| formula | space group | case | theory | change of the net moment by a vacancy [μB] |
|---|---|---|---|---|
| AgV4O10 | Cm | neutral O vacancy | r²SCAN | 2 |
| LiBiGe3Te5 | Cm | neutral Te vacancy | r²SCAN | 0.00 |
| EuInN | P4/nmm | neutral N vacancy | r²SCAN | 0.75 |
| Cu2GaBS4 | I-4 | neutral Cu vacancy | r²SCAN | 0.00 |
| YRhIn2 | Cmcm | neutral Y vacancy | r²SCAN | 0.00 |
| NiSb2O4 | P42/mbc | neutral Ni vacancy | r2SCAN+U | 4 |
| Ge4Te3Se | P2/c | neutral Se vacancy | r2SCAN+rVV10 | 0.00 |
| CuCd2GaTe4 | I-4 | neutral Te vacancy | r²SCAN | 0.00 |
| LaAu | Pnma | neutral La vacancy | r²SCAN | 0.00 |
| Ag2Ga2TeSe3 | C2 | neutral Ga vacancy | r2SCAN+rVV10 | 0.00 |
| wurtzite-stannite copper zinc germanium sulfide | Pmn21 | neutral S vacancy | HSE | 0.00 |
| Fe2Co13 | P-1 | neutral Co vacancy | r²SCAN | -1.49 |
| BaV2O6 (barium metavanadate) | C222 | neutral vanadium vacancy | r²SCAN | 1 |
| AgPd3S4 | P42/m | neutral Pd vacancy | r2SCAN+rVV10 | 0.00 |
| Ag2InGaS4 | I-4 | neutral Ag vacancy | r²SCAN | 0.00 |
| K2SrV4O12 | P4/nbm | neutral V vacancy | r2SCAN+U | 1 |